DFT results

Q: What does r2SCAN+U give for AgCoTeO6 (Cc)?
A: The me* (DOS) is 3.6 mₑ, the NC (300 K) is 1.7e+20 cm⁻³, the energy difference from the first conduction band to the next with the same spin is 0.68 eV, the mh* is 1.9 mₑ, the hole density-of-states effective mass is 4.4 mₑ and the effective density of states in the valence band at 300 K is 2.3e+20 cm⁻³.

Q: What does r2SCAN+U give for Na4 Ni1 O6 Te1 (P-1, #2)?
A: The Curie–Weiss θ is 20 K.

Q: What does DFT (r2SCAN) give for Co2Zn (I4/mmm)?
A: The principal component of the electric field gradient at the cobalt site is 1.52 ×10²¹ V/m², the EFG asymmetry parameter η at the Co site is 0.00, the size of the Co NMR quadrupolar coupling CQ is 15.4 MHz, the highest Co NQR frequency is 3.31 MHz, the principal component of the electric field gradient at the zinc site is -1.35 ×10²¹ V/m² and the EFG asymmetry parameter η at the Zn site is 0.00.

Q: What does DFT (r2SCAN) give for As1 Ge1 Ni1 Zr1 (P4/nmm, #129)?
A: The magnetization M is 0.1 Bohr magnetons per atom.

Task: estimate the r2SCAN+rVV10 result for Na3 Pa2 Te6 Y1 (C2/m, #12).
Answer: Y 4d orbital occupancy per atom 1.9, Pa 6d orbital occupancy per atom 2.6, Pa 5f orbital occupancy per atom 1.9, centre of gravity of the occupied Pa 5f states with respect to the Fermi energy -0.78 eV, Te 5s orbital occupancy per atom 1.7 and centre of gravity of the occupied Te 5s states with respect to the Fermi energy -11.71 eV

Task: estimate the r2SCAN+U shifted to the HSE06 gap result for In1 O8 P2 V1 (C2/m, #12).
Answer: energy at which direct absorption first reaches 1 per micrometre 4.92 eV, calculated onset energy in excess of the band gap Eg 1.46 eV, energy at which direct absorption first reaches 10 per micrometre 5.29 eV, α_dir(589 nm) 0.00 per μm and η_max of an ideal 0.5 μm thick solar cell (direct transitions only) 0.2 %

Q: What does DFT (r2SCAN) give for Fe1 Lu2 S4 (Fd-3m, #227)?
A: The elastic stiffness constant C11 is 105 GPa, the elastic stiffness constant C12 is 58.1 GPa and the elastic stiffness constant C44 is 37.8 GPa.

Q: What does hybrid DFT (HSE06) give for Co2Ta9Se6 (P-62m)?
A: The calculated bandgap is 0.0 eV.